Simulation summary

unsupported (101) nanosheet comprising 8 cationic layers of orthorhombic Pca21-HfO2, polarization along c, 1 OH⁻ adsorbed on the positive surface and 1 H⁺ on the negative surface per 36 Å² cell; LDA on r2SCAN+rVV10 geometries (remark: not checked against measurements; sensitive to the arrangement of H); vacuum level difference between the polar faces (positive minus negative): 0.13 eV
unsupported (111) nanosheet comprising 5 cationic layers of orthorhombic Pca21-Hf0.5Zr0.5O2, spontaneous polarization along c, Hf/Zr/Hf/Zr plane sequence, top and bottom surfaces each with 1 NH3 added per 45 Å²; LDA on r2SCAN+rVV10 geometries (remark: not checked against measurements; sensitive to the arrangement of H); vacuum level difference between the polar faces (positive minus negative): -1.40 eV
unsupported (001) nanosheet comprising 6 cationic layers of orthorhombic Pca21-ZrO2, polarization along c, per 27 Å² cell: 3 H2O on each side, 1 H⁺ removed from the positive side and added to the negative side; r2SCAN on r2SCAN+rVV10 geometries (remark: not checked against measurements; some molecules are loosely bound and turn easily; sensitive to the arrangement of H); vacuum level difference between the polar faces (positive minus negative): 0.89 eV